DFT results

| Compound | Space group | System | Functional | Result |
|---|---|---|---|---|
| MgBeZn2Te4 | R3m | -1.6% biaxial strain in the (10-10) plane | MACE-MPA-0 (machine-learned potential) | min. optical phonon freq. at Γ (imag. as negative) 32.13 cm⁻¹ |
| In3Te4 | #166 | ε_[1-100] = -1.5%, uniaxial | r2SCAN+D3(BJ) | min. optical phonon freq. at Γ (imag. as negative) 14.52 cm⁻¹ |
| RuNiGaSi | #47 | - | HSE06 | min. optical phonon freq. at Γ (imag. as negative) 114.3 cm⁻¹ |
| ordered TiS0.75Se0.75Te0.5 | #156 | - | r2SCAN+rVV10 | min. optical phonon freq. at Γ (imag. as negative) 14.75 cm⁻¹ |
| ordered Rb0.5K0.5LiSe | #99 | - | PBEsol | min. optical phonon freq. at Γ (imag. as negative) 77.71 cm⁻¹; direction-averaged optical dielectric constant 4.169; polarization-averaged long-wavelength refractive index 2.042; signed birefringence (nε − nω) -0.054 |
| Sn2PbGeSe8 | P2/m | +1.5% shear strain between [100] and [010] | rVV10 | min. optical phonon freq. at Γ (imag. as negative) -44.62 cm⁻¹ |
| AgYPd2 | #123 | - | HSEsol | min. optical phonon freq. at Γ (imag. as negative) 111.2 cm⁻¹ |
| Cs3Li3P2 | R-3m | - | r2SCAN | min. optical phonon freq. at Γ (imag. as negative) 34.99 cm⁻¹ |